{"compound": "rutile vanadium(IV) oxide", "system": "(1 0 0) slab, 6.8 Å slab", "method": "RPBE", "remark": "doubtful: it includes the strain energy of another functional's geometry", "surface energy [J/m²]": 0.36}
{"compound": "ordered Ta0.5Nb0.5", "space_group": "#65", "system": "(0 1 0) slab, 4.6 Å slab", "method": "PBEsol", "surface energy [J/m²]": 2.48}
{"compound": "zinc blende scandium(III) nitride", "experimental value": "ScN (Fm-3m): band gap = 0.9 eV", "method": "HSE06", "computed band gap [eV]": 3.64}
{"compound": "alpha-moly disilicide", "space_group": "#139", "system": "(1 1 0) slab, 6.8 Å slab", "method": "AM05", "remark": "doubtful: it includes the strain energy of another functional's geometry", "surface energy [J/m²]": 2.42}
{"compound": "ordered PtGe0.25Si0.75", "space_group": "#31", "system": "neutral germanium vacancy, 32 atoms/cell", "method": "LDA", "density of states within about 0.4 eV of the Fermi level [states/eV per atom]": 0.242}
{"compound": "K2TiF6", "space_group": "P-3m1", "system": "(10-10) surface, 15.1 Å film", "method": "PET-MAD-S 1.6 (machine-learned potential)", "surface energy [J/m²]": 0.28}
{"compound": "ordered Sc0.5Al0.5N", "space_group": "#156", "system": "nitrogen-site selenium (site 2 of 6), 1 out of 18", "method": "PBEsol", "substitution energy [eV]": 3.52}
{"compound": "ordered LiMg0.75Cd0.25", "space_group": "#166", "system": "magnesium-site gold (14-fold site), 8.33% Au substitution", "method": "PW91", "density of states within about 0.4 eV of the Fermi level [states/eV per atom]": 0.356}
{"compound": "ZrTi2N3", "space_group": "P-3m1", "system": "neutral H interstitial, 24-atom cell", "method": "PBEsol", "density of states within about 0.4 eV of the Fermi level [states/eV per atom]": 0.372}
{"compound": "alpha-GeSe", "space_group": "Pnma", "system": "sheet, 4 layers", "method": "rev-vdW-DF2", "mean distance to the nearest neighbour [Å]": 2.573, "height between the outermost atoms [Å]": 19.18, "mean spacing of the layers [Å]": 5.518}
{"compound": "Au2InSn", "space_group": "#31", "system": "(1 0 0) slab, 4.0 Å slab", "method": "PBE", "computed band gap [eV]": 0.00}
{"compound": "NiMn", "space_group": "R-3m", "system": "(10-10) surface, 3.5 Å film", "method": "r²SCAN", "remark": "doubtful", "work function [eV]": 4.65}
{"compound": "ordered Hf0.5Ti0.5O2", "space_group": "#88", "method": "PBEsol", "remark": "doubtful: the cell and its end members may not have kept one structure", "energy of mixing from HfO2 and TiO2 in the P42/nmc structure [meV/atom]": -54.56}
{"compound": "PbCdTe2", "space_group": "#166", "system": "(11-20) slab, 8.8 Å slab", "method": "PBEsol", "electron affinity [eV]": 4.24}
{"compound": "RbAuI3", "space_group": "C2/m", "system": "(010) surface, 11.8 Å film", "method": "r²SCAN", "electron affinity [eV]": 5.14}
{"compound": "ordered Ge0.25Si0.75O2", "space_group": "#5", "method": "HSE06@PBE", "computed widest gap near the Fermi level [eV]": 6.736, "computed gap between filled and empty levels [eV]": 6.736}
{"compound": "Ga2AlAs2Sb", "space_group": "Imm2", "system": "(100) surface, 4.2 Å film", "method": "HSE06@PBE", "ionization energy [eV]": 5.37}
{"compound": "Mg2SO", "space_group": "#123", "system": "(1 1 0) slab, 14.6 Å slab", "method": "PBE", "mean distance to the nearest neighbour [Å]": 2.208, "distance between the film's outermost nuclei [Å]": 13.52, "shortest distance between two atoms [Å]": 1.985}
{"compound": "In2Ga3AlSb4As2", "space_group": "Cm", "method": "PET-OMat-S (machine-learned potential)", "formation energy [eV per atom]": -0.15}
{"compound": "ordered Sn0.1Si0.9", "space_group": "#8", "system": "neutral silicon vacancy (site 5 of 9), supercell of 30 atoms, under silicon-rich conditions", "method": "PBE", "formation energy [eV]": 3.22}
{"compound": "TiAl3", "space_group": "Cmmm", "method": "rev-vdW-DF2", "density of states within about 0.4 eV of the Fermi level [states/eV per atom]": 0.561}
{"compound": "VMoNi4", "space_group": "#12", "system": "(1 0 0) slab, 6.3 Å slab", "method": "PBE", "work function [eV]": 4.87}
{"compound": "MoSeTe", "space_group": "#164", "system": "2D sheet, 3 layers thick", "method": "PBE+D3(BJ)", "remark": "doubtful", "electron affinity [eV]": 3.67}
{"compound": "ordered Sc0.5In0.5N", "space_group": "#123", "method": "HSEsol", "computed band gap [eV]": 1.65}
{"compound": "TaNb4VN6", "space_group": "#38", "method": "PBEsol", "density of states within about 0.4 eV of the Fermi level [states/eV per atom]": 0.243, "energy of mixing from TaNb5N6 and TaV5N6 in the P-62m structure [meV/atom]": 17.38}
{"compound": "hcp metallic silver", "system": "(0001) slab, 7.1 Å slab", "experimental value": "Ag (phase not stated): work function = 4.26 eV (polycrystal, not well substantiated, photoelectric)", "method": "vdW-DF-C09", "work function [eV]": 4.64}
{"compound": "Ta4CrW3N8", "space_group": "#156", "method": "PET-OMat-S (machine-learned potential)", "formation energy [eV per atom]": -0.72}
{"compound": "Sc2AlN3", "space_group": "#63", "system": "(0 0 1) slab, 4.3 Å slab", "method": "LDA", "mean distance to the nearest neighbour [Å]": 2.033, "distance between the film's outermost nuclei [Å]": 2.261, "shortest distance between two atoms [Å]": 1.966}
{"compound": "CaF2-type nickel disilicide", "system": "(1 1 0) slab, 5.7 Å slab", "experimental value": "NiSi2 (Fm-3m): work function = 5.03 eV", "method": "PBE", "work function [eV]": 4.90}
{"compound": "Mg2Zn3S5", "space_group": "Cm", "system": "neutral Zn vacancy (site 2 of 3), 30-atom cell", "method": "PBEsol", "remark": "doubtful: the moment doesn't fit the electron count, so bands are partly filled on this k-mesh", "net spin moment of the cell [μB]": 1.462, "largest spin moment on one atom [μB]": 0.198}
{"compound": "Sn3STe2", "space_group": "#164", "system": "(10-10) slab, 7.5 Å slab", "method": "PBEsol", "mean distance to the nearest neighbour [Å]": 2.800, "distance between the film's outermost nuclei [Å]": 7.244, "shortest distance between two atoms [Å]": 2.674}
{"compound": "Pt3Rh5", "space_group": "#139", "method": "r²SCAN", "remark": "doubtful", "energy of mixing from Rh and Pt in the Fm-3m structure [meV/atom]": -20.27}